Simulation summary

LuP3O9 (Cc)
functional: DFT-r2SCAN
maximum electromechanical coupling coefficient k_t²: 1.0 %
largest d33 over all crystal orientations: 3.0 pC/N
largest e33 over all crystal orientations: 0.16 C/m2
maximum e31,f: 0.23 C/m2
g33,max: 62.1 mV m/N
max. harvester FoM e31,f²/ε: 1.1 GPa

Co2FeY2(010) surface (Cmce)
functional: DFT-r2SCAN
work function Φ: 2.90 eV